DFT results

the aqueous cleavage of the Ge-O bond of Ge(OGeH3)2(OH)-OGeH3 (a cluster model of GeO2) by H3PO4, 3 further explicit waters, etchant at 1 mol/L, associative path by ωB97M-V/SMD//B3LYP-D4 (remark: this method missed its lab check) -> free energy of the pre-reaction complex with respect to the isolated reactants at 25 °C 4.7 kJ/mol, free energy of the Ge–O bond-forming transition state TS1 relative to the isolated reactants at 25 °C 26.9 kJ/mol, G(first intermediate, adduct) − G(separated reactants) at 25 °C 21.5 kJ/mol, Gibbs free energy change from the isolated reactants to the second transition state (involving 2 H transfers) at 25 °C 40.4 kJ/mol, free energy of intermediate 2 (an adduct) with respect to the isolated reactants at 25 °C 15.2 kJ/mol, ΔG(TS3, Ge–O cleavage) vs. separated reactants at 25 °C 33.1 kJ/mol
(La, Na) co-doped BaTiO<sub>3</sub> perovskite (1 La and 1 Na on Ba sites per 8 f.u.), lowest arrangement found, stress-free, space group Cm, pseudocubic axes a ≤ b ≤ c, single domain at 0 K and fixed strain by r2SCAN+rVV10 with PBEsol's Born charges and ε∞ (remark: this method missed its lab check; functionals disagree over twofold along one direction; the cell is polar, so this may be a frozen ferroelectric's response; its force constants are noisier than usual) -> ⟨ε<sub>s</sub>⟩ 91.3, ε<sub>a</sub>(0) 126, static permittivity in the b direction 73.9, static permittivity parallel to the c axis 73.9
Al<sub>7</sub>BN<sub>8</sub> in Cm, barium atom occupying a boron lattice site, an ordered alloy by HSE06 (remark: not converged with the cell's size; not checked against measurements) -> zero-phonon line for electron capture in charge state 0 4.23 eV, reorganization energy for electron capture by the q = 0 defect 0.87 eV, ⟨ħω⟩ (e⁻ capture, initial q = 0) 78 meV, lower bound on the Huang–Rhys factor S for electron capture in charge state 0 11.2, classical CC-diagram barrier to nonradiative electron trapping by a defect of charge 0 3.25 eV, PL peak position for radiative electron capture by the 0 charge state 3.36 eV
SrTiO<sub>3</sub> perovskite with 2 In on Ti sites and 1 oxygen vacancy per 8 f.u., lowest arrangement found, stress-free, space group P1, pseudocubic axes a ≤ b ≤ c by LDA (remark: the same calculation in r2SCAN+rVV10 missed its lab check; the cell is polar, so this may be a frozen ferroelectric's response; omits the quantum motion that keeps real SrTiO3 non-polar) -> fraction of the a-axis ionic permittivity due to the soft mode 0.11